With EAM (force field), we obtain for Ti₂AgCu [P4mm] (remark: doubtful: it relaxed to a cell whose proportions differ from the given one's by over 8%) an elastic stiffness c44 of 68.46 GPa.